DFT results

When a Hf atom (bonded to 6 O at 2.06 to 2.33 Å and 1 Si at 2.86 Å; 2.0 Å from the defect's centre; 0.9 Å into the monoclinic HfO2 from the interface) at an O vacancy (charge -1; spin moment 1 μB; 0.6 Å into the amorphous SiO2 from the interface) in a stack of m-HfO2(001)/a-SiO2 heterostructure is calculated with PBEsol ΔSCF on HSE06 geometries (remark: atoms' shifts narrowly missed their lab check; one small model of the interface; the frozen core made Hf's shifts 21% too large in test molecules), the initial-state part of the Hf 4f shift (relative to the same atom without the defect) is -0.69 eV and the final-state (screening) part of the Hf 4f shift (relative to the same atom without the defect) is -0.63 eV.